Simulation summary

Calculations on a surface Hf atom (bonded to 6 O, and to S of the adsorbate; 1.1 Å below the adsorbate-free surface's top heavy atom) beside intact adsorbed EtSH on clean (-111) face of HfO2 in the monoclinic phase (coverage 0.76 per nm²) with r²SCAN ΔSCF on r²SCAN+rVV10 geometries (remark: its lab check passed, but had no case like this; its calibration, in a metal, may not carry over; at best metastable, as a reacted form is lower; less sure for a transition metal in a compound) yield an EB(Hf 4f7/2) (adsorbate-free surface E_vac = 0, calibrated to one experimental line) of 21.72 eV.